Calculated properties

r2SCAN meta-GGA gives a beryllium–arsenic defect pair (Be<sub>Ga</sub>–As<sub>Ga</sub>) in cubic gallium arsenide (q = +1) a Bader partial charge q on one arsenic atom lying 4.3 Å from the defect center of -0.43 e, a mean Bader charge per atom for 2 Ga atoms lying 4.4 Å from the defect center of 0.67 e, a mean Bader charge per atom for 2 Ga atoms lying 5.2 Å from the defect center of 0.67 e, a mean Bader charge per atom for 2 Ga atoms lying 5.3 Å from the defect center of 0.66 e, a Bader partial charge q on one gallium atom lying 5.9 Å from the defect center of 0.67 e and a Bader partial charge q on one gallium atom lying 6.1 Å from the defect center of 0.66 e. r²SCAN on r²SCAN+rVV10 geometries predicts that an As atom (bonded to 3 H, and to Co of the surface) of intact adsorbed AsH3 on pristine cobalt (0001) substrate (surface coverage 1.19 nm⁻²) (remark: at best metastable, as a reacted form is lower) has a ground-state q<sub>Bader</sub>(As) of 0.75 e, a final-state Bader charge of As, including the core-hole charge of 0.45 e and a screening electrons gained by the adsorbate with the core hole (Bader count, which overstates charge transfer) of 0.73. r2SCAN meta-GGA predicts that a zinc–tin defect pair (Zn<sub>Ga</sub>–Sn<sub>In</sub>) in CuAu-I ordered In<sub>0.5</sub>Ga<sub>0.5</sub>As ((001) layers occupied alternately by In and Ga (in practice a mostly random solid solution), charge q = 0) has a Bader partial charge q on one arsenic atom lying 1.5 Å from the defect center of -0.67 e, a Bader partial charge q on one arsenic atom lying 3.2 Å from the defect center of -0.70 e, a mean Bader charge per atom for 2 As atoms lying 3.3 Å from the defect center of -0.69 e, a Bader partial charge q on one arsenic atom lying 3.4 Å from the defect center of -0.68 e, a mean Bader charge per atom for 2 In atoms lying 3.6 Å from the defect center of 0.70 e and a mean Bader charge per atom for 2 Ga atoms lying 3.6 Å from the defect center of 0.68 e.